Computed values

r²SCAN+rVV10 predicts that Ti2PdBi (P-3m1, no. 164) has an avg. Bader vol. (Ti) of 13.1 Å³, an avg. Bader vol. (Pd) of 23.0 Å³ and an avg. Bader vol. (Bi) of 34.4 Å³.

r²SCAN+U gives Rb3FeO3 (C2/m) an avg. Bader vol. (Rb) of 25.3 Å³, an avg. Bader vol. (Fe) of 10.4 Å³ and an avg. Bader vol. (O) of 18.3 Å³.

r²SCAN+rVV10 gives BaBi2Sb (P4/mmm, no. 123) an avg. Bader vol. (Ba) of 25.8 Å³, an avg. Bader vol. (Bi) of 34.3 Å³ and an avg. Bader vol. (Sb) of 35.1 Å³.

r2SCAN gives Ca2Pd4Ga3Si (P-4m2) an avg. Bader vol. (Ca) of 13.8 Å³, an avg. Bader vol. (Pd) of 22.5 Å³, an avg. Bader vol. (Ga) of 16.5 Å³ and an avg. Bader vol. (Si) of 17.0 Å³.

r²SCAN+rVV10 gives C12H19BO3 (P-1, no. 2) an avg. Bader vol. (C) of 9.5 Å³, an avg. Bader vol. (H) of 6.2 Å³, an avg. Bader vol. (B) of 2.0 Å³ and an avg. Bader vol. (O) of 16.7 Å³.

r2SCAN gives CsSb2F7 (C2/c, no. 15) an avg. Bader vol. (Cs) of 35.0 Å³, an avg. Bader vol. (Sb) of 19.7 Å³ and an avg. Bader vol. (F) of 15.5 Å³.

r2SCAN gives perovskite NGO an avg. Bader vol. (Nd) of 15.6 Å³, an avg. Bader vol. (Ga) of 6.7 Å³ and an avg. Bader vol. (O) of 11.8 Å³.

r²SCAN+rVV10 gives CdH2SBr2 (Cmc21, no. 36) an avg. Bader vol. (Cd) of 18.5 Å³, an avg. Bader vol. (H) of 5.5 Å³, an avg. Bader vol. (S) of 26.6 Å³ and an avg. Bader vol. (Br) of 36.1 Å³.

r2SCAN predicts that SrZnAsO (P-3m1, no. 164) has an avg. Bader vol. (Sr) of 18.0 Å³, an avg. Bader vol. (Zn) of 15.0 Å³, an avg. Bader vol. (As) of 27.9 Å³ and an avg. Bader vol. (O) of 17.7 Å³.

r²SCAN+rVV10 gives La6SiSb2Te3 (C2/m, no. 12) an avg. Bader vol. (La) of 24.5 Å³, an avg. Bader vol. (Si) of 38.5 Å³, an avg. Bader vol. (Sb) of 43.6 Å³ and an avg. Bader vol. (Te) of 43.9 Å³.

r²SCAN+rVV10 gives CsNdZnSe3 (Cmcm, no. 63) an avg. Bader vol. (Cs) of 38.1 Å³, an avg. Bader vol. (Nd) of 19.5 Å³, an avg. Bader vol. (Zn) of 14.7 Å³ and an avg. Bader vol. (Se) of 38.2 Å³.

r2SCAN gives Ag2BAsS4 (Pmn21, no. 31) an avg. Bader vol. (Ag) of 20.7 Å³, an avg. Bader vol. (B) of 4.0 Å³, an avg. Bader vol. (As) of 19.5 Å³ and an avg. Bader vol. (S) of 23.0 Å³.

r2SCAN predicts that CaRhO3 (Cmcm, no. 63) has an avg. Bader vol. (Ca) of 10.7 Å³, an avg. Bader vol. (Rh) of 11.0 Å³ and an avg. Bader vol. (O) of 11.3 Å³.

r²SCAN+U predicts that CoW3(PO4)6 (R3, no. 146) has an avg. Bader vol. (Co) of 9.0 Å³, an avg. Bader vol. (W) of 9.2 Å³, an avg. Bader vol. (P) of 2.8 Å³ and an avg. Bader vol. (O) of 16.1 Å³.

r2SCAN gives HfZr3Mn8 (R3m, no. 160) an avg. Bader vol. (Hf) of 16.5 Å³, an avg. Bader vol. (Zr) of 16.0 Å³ and an avg. Bader vol. (Mn) of 16.5 Å³.

r2SCAN gives Y2Mo3Si4 (P21/c, no. 14) an avg. Bader vol. (Y) of 14.2 Å³, an avg. Bader vol. (Mo) of 16.9 Å³ and an avg. Bader vol. (Si) of 18.0 Å³.

r2SCAN gives Sr3Mg4Ag4 (Immm, no. 71) an avg. Bader vol. (Sr) of 21.6 Å³, an avg. Bader vol. (Mg) of 11.6 Å³ and an avg. Bader vol. (Ag) of 44.9 Å³.

r²SCAN+rVV10 predicts that Li2PuAt6 (P-31m, no. 162) has an avg. Bader vol. (Li) of 4.3 Å³, an avg. Bader vol. (Pu) of 22.2 Å³ and an avg. Bader vol. (At) of 52.6 Å³.

r2SCAN predicts that HfAuZn2 (P4/mmm) has an avg. Bader vol. (Hf) of 14.1 Å³, an avg. Bader vol. (Au) of 23.2 Å³ and an avg. Bader vol. (Zn) of 15.2 Å³.

r²SCAN+rVV10 gives Tl2Cu2ThTe4 (C2/m, no. 12) an avg. Bader vol. (Tl) of 31.8 Å³, an avg. Bader vol. (Cu) of 15.7 Å³, an avg. Bader vol. (Th) of 23.2 Å³ and an avg. Bader vol. (Te) of 37.6 Å³.

r2SCAN predicts that MgAgAl3 (P-1, no. 2) has an avg. Bader vol. (Mg) of 6.8 Å³, an avg. Bader vol. (Ag) of 25.4 Å³ and an avg. Bader vol. (Al) of 19.0 Å³.

r²SCAN+rVV10 predicts that KTc2Cl11 (P-1) has an avg. Bader vol. (K) of 20.5 Å³, an avg. Bader vol. (Tc) of 11.8 Å³ and an avg. Bader vol. (Cl) of 27.1 Å³.

r2SCAN gives TaNb5Sb2 (P-4m2) an avg. Bader vol. (Ta) of 17.8 Å³, an avg. Bader vol. (Nb) of 16.7 Å³ and an avg. Bader vol. (Sb) of 23.0 Å³.

r2SCAN predicts that Y2AuGe2 (C2/m) has an avg. Bader vol. (Y) of 16.5 Å³, an avg. Bader vol. (Au) of 25.3 Å³ and an avg. Bader vol. (Ge) of 24.4 Å³.

r²SCAN+rVV10 predicts that Bi3InTe4 (Pm, no. 6) has an avg. Bader vol. (Bi) of 30.9 Å³, an avg. Bader vol. (In) of 21.2 Å³ and an avg. Bader vol. (Te) of 39.3 Å³.

r2SCAN gives Sr2GaTaO6 (strontium gallium tantalate) (I4/m, no. 87) an avg. Bader vol. (Sr) of 15.6 Å³, an avg. Bader vol. (Ga) of 6.7 Å³, an avg. Bader vol. (Ta) of 8.7 Å³ and an avg. Bader vol. (O) of 12.7 Å³.

r2SCAN predicts that TaW3 (Immm, no. 71) has an avg. Bader vol. (Ta) of 14.1 Å³ and an avg. Bader vol. (W) of 17.1 Å³.

r²SCAN+U predicts that Mn4O7F (Cc, no. 9) has an avg. Bader vol. (Mn) of 6.9 Å³, an avg. Bader vol. (O) of 10.9 Å³ and an avg. Bader vol. (F) of 10.3 Å³.

r2SCAN gives La3Mg7Zn4 (C2/m) an avg. Bader vol. (La) of 27.3 Å³, an avg. Bader vol. (Mg) of 12.5 Å³ and an avg. Bader vol. (Zn) of 40.6 Å³.

r2SCAN predicts that CuAg2Ga8 (Immm, no. 71) has an avg. Bader vol. (Cu) of 14.6 Å³, an avg. Bader vol. (Ag) of 20.2 Å³ and an avg. Bader vol. (Ga) of 17.6 Å³.

r2SCAN gives ScTaFe2 (P4/mmm, no. 123) an avg. Bader vol. (Sc) of 9.7 Å³, an avg. Bader vol. (Ta) of 15.6 Å³ and an avg. Bader vol. (Fe) of 16.0 Å³.

r2SCAN gives NiRuP4 (P2/m, no. 10) an avg. Bader vol. (Ni) of 10.3 Å³, an avg. Bader vol. (Ru) of 14.3 Å³ and an avg. Bader vol. (P) of 15.3 Å³.